Simulation summary

monoclinic gallium sesquioxide, silver incorporated on the gallium sublattice, Ga site type: 6 × O at mean 2.00 Å, spin polarization 1 μB at q = -1 and 0 μB at q = -2
functional: DD-r2SCAN
remark: such values missed their lab check
vertical emission energy for radiative capture of an electron by the defect in charge state -1: 0.09 eV
E_opt (vertical), electron photoionization to the conduction band from charge -2: 2.79 eV

quartz (silicon(IV) oxide) in P3221, vanadium incorporated on the silicon sublattice, spin magnetic moments of 0 and 1 μB in charge states +1 and 0, respectively
functional: HISS
remark: such values missed their lab check
vertical emission energy for radiative capture of an electron by the defect in charge state +1: 4.55 eV
E_opt (vertical), electron photoionization to the conduction band from charge 0: 7.23 eV
vertical emission energy for radiative capture of a hole by the defect in charge state 0: 1.75 eV
vertical optical ionization energy, hole to the valence band, initial charge state +1: 4.43 eV